Simulation summary

amorphous SiO₂ film surface with an areal OH density of 4.1/nm², reaction [C4H12NSi]* + Ru(acac)2(CO)2 → [C4H12NSi]Ru(acac)2(CO)* + CO (Ru(acac)2(CO)2 = bis(acetylacetonato)dicarbonylruthenium) at a full inhibitor layer of bis(dimethylamino)dimethylsilane (bound by SiMe2(NMe2)2 + H* → SiC4H12N* + C2H7N; 2.1 per nm²), cell footprint 1.45 nm², gas pressure set to 10 Pa by transition-state theory on HSE06-D3(BJ)//r2SCAN+rVV10 (remark: not checked against measurements; one patch of a glass that a learned potential made; the slab has a lower form; with estimated vibrations) → Arrhenius activation energy of the reaction from the adsorbed state (250 °C) 2.23 eV, log10 of the rate constant of the reaction from the adsorbed state in s⁻¹ (250 °C) -10.5, log10 of the reverse rate constant in s⁻¹ (250 °C) 0.4, log10 of the reaction probability per collision (250 °C) -22.1
β-Si₃N₄(0001) surface terminated with 6.0 OH nm⁻² and 6.0 NH nm⁻², reaction O-H* + MoCp2H2 → O-MoH(C5H5)2* + H2 (MoCp2H2 = bis(cyclopentadienyl)dihydridomolybdenum), cell footprint 1.50 nm², gas pressure set to 10 Pa by transition-state theory on optB88-vdW//r2SCAN+rVV10 (remark: r2SCAN+rVV10 missed its lab check on sticking probabilities; the slab has a lower form; with estimated vibrations) → Arrhenius activation energy of the reaction from the adsorbed state (250 °C) 1.44 eV, log10 of the rate constant of the reaction from the adsorbed state in s⁻¹ (250 °C) -0.7, log10 of the reverse rate constant in s⁻¹ (250 °C) -0.7, log10 of the reaction probability per collision (250 °C) -9.9
clean tungsten (110) surface, reaction MoOF4 → MoF4* + O* at a full inhibitor layer of bis(dimethylamino)dimethylsilane (bound by SiMe2(NMe2)2 → SiC4H12N* + C2H6N*; 1.3 per nm²), cell footprint 1.48 nm², gas pressure set to 10 Pa by transition-state theory on optB88-vdW//r2SCAN+rVV10 (remark: not checked against measurements; from a constrained structure, not a true saddle; the top may be a constrained point on the way into the layer; with estimated vibrations) → Arrhenius activation energy of the reaction from the adsorbed state (400 °C) 0.26 eV, log10 of the rate constant of the reaction from the adsorbed state in s⁻¹ (400 °C) 11.7, log10 of the reverse rate constant in s⁻¹ (400 °C) 2.6, log10 of the reaction probability per collision (400 °C) 0.0
amorphous HfO₂ film surface with an areal OH density of 6.7/nm², reaction [C5H7O2]* + Hf(NMe2)4 → NMe2* + [C5H7O2]Hf(NMe2)3* (Hf(NMe2)4 = tetrakis(dimethylamido)hafnium) at a full inhibitor layer of acetylacetone (enol) (bound by Hacac + OH* → C5H7O2* + H2O; 3.3 per nm²), cell footprint 1.19 nm², gas pressure set to 10 Pa by transition-state theory on rev-vdW-DF2//r2SCAN+rVV10 (remark: not checked against measurements; from a constrained structure, not a true saddle; one patch of a glass that a learned potential made; with estimated vibrations) → Arrhenius activation energy of the reaction from the adsorbed state (250 °C) 2.22 eV, log10 of the rate constant of the reaction from the adsorbed state in s⁻¹ (250 °C) -12.7, log10 of the reaction probability per collision (250 °C) -26.8